Simulation summary

We ran r2SCAN on amorphous Mo70W30 (remark: a learned potential made the glass) and found that its elastic modulus (E) is 153.369 GPa.
When K2NaVF6 (R-3m) is calculated with r2SCAN + SOC, the magnetocrystalline anisotropy constant is -0.18 MJ/m³ and the magnetic anisotropy energy (MAE) is -0.16 meV per magnetic atom.